Ir(111) (clean surface), C atom (in C3NiO3; bonded to O and Ni, and to Ir of the surface; one of 2 alike) of the adsorbed product of the step Ni(CO)4 → Ni(CO)3* + CO*, coverage 0.98 per nm² by PBEsol ΔSCF on r2SCAN+rVV10 geometries (remark: not checked against measurements; the product may have lower forms) -> C 1s BE shift (adsorbate-free surface WF added, ref. C bound to O and Ni in Ni(CO)4 gas) -2.44 eV
fluorinated wurtzite ZnO(10-10), with 11.9 F per nm², surface F atom (bonded to 3 Zn; 1.2 Å below the adsorbate-free surface's top heavy atom) beside reacted ClF3 (split into ClF2 (on O and Zn) and F (on Zn)), coverage 0.75 per nm² by r2SCAN+rVV10 (remark: the surface is metastable, as it has a lower form; other products may be lower) -> shortest F–Zn bond length 1.90 Å, longest F–Zn bond 2.17 Å